DFT results

DyNiIn [P$\bar{6}$2m]; r²SCAN; volume per atom: 20 Å^3/atom
LaRh$_{2}$P$_{2}$ [P4/nmm]; r²SCAN; formation energy from the elements: -1.2 eV per atom
Pd$_{6}$Ge$_{2}$P [P$\bar{6}$2m]; BEEF-vdW; density ρ: 9.82 g/cm^3; DOS at E$_{F}$: 0.19 per eV per atom
CaSiN$_{2}$ [I$\bar{4}$2d]; r²SCAN; formation energy from the elements: -1.4 eV per atom
grossular (Ca$_{3}$Al$_{2}$Si$_{3}$O$_{12}$); r²SCAN+U, scaled to measurement; E$_{em}$(Mn²⁺) from r²SCAN+U: 2.10 eV
crystal of GaP with zinc doping of 10^16.75 per cm³, thermally annealed at 550 °C following 850 °C growth at anion share 0.3 under hydrogen at 10^−1 bar; VASP (PBEsol with hybrid band edges) (remark: an upper limit); log10 of the number of compensating elementary charges per cm³: 12
ZnAl2Rh2O7 [P63mc]; r²SCAN; computed energy band gap: 2.0 eV
TiGeSi$_{2}$O$_{8}$ [P$\bar{4}$m2]; r²SCAN+rVV10; formation energy from the elements: -2.6 eV per atom
Pt$_{13}$Cu$_{2}$Zn$_{5}$ [P2/m]; r²SCAN; formation energy from the elements: -0.4 eV per atom
K$_{2}$MgCl$_{4}$ [I4/mmm]; a learned potential, on slabs that it relaxed and DFT didn't; average surface energy of the equilibrium crystal shape from slabs relaxed with a machine-learned potential rather than DFT: 0.23 J m-2; area fraction of the dominant facet family in the Wulff shape (MLIP-relaxed slabs, no DFT relaxation): 42 %; equilibrium crystal shape (ECS) flatness (slabs relaxed by ML potential, not DFT): 1.32; elongation of the Wulff polyhedron based on surface slabs relaxed by a machine-learned force field instead of DFT: 1; sphericity of the equilibrium crystal shape from slabs relaxed with a machine-learning potential rather than DFT: 0.85
LiMg$_{2}$TcH$_{6}$ [R$\bar{3}$], spin-unpolarized; r²SCAN; density ρ: 3.26 g/cm^3; atomisation energy per atom: 2.88 eV per atom
BaCu(0001) surface [P6$_{3}$/mmc]; RPBE; nitrogen adsorption energy calculated with the RPBE functional: -0.05 eV
Ti$_{2}$CuSb$_{3}$ [P$\bar{4}$m2]; r²SCAN (remark: the magnetic order is undecided); total magnetic moment per atom: 0.1 μB/atom
Li$_{3}$CaAlTe$_{2}$Se$_{2}$ [Pnma]; r²SCAN+rVV10; formation energy from the elements: -1.3 eV per atom
Ta4N5 [I4/m], (130) surface; GGA-PBE; surface energy σ: 1.4 J m-2
Si: silicon with 3 Ag and 1 H added, structure 278509; r²SCAN; energy relative to the initial configuration: -0.27 eV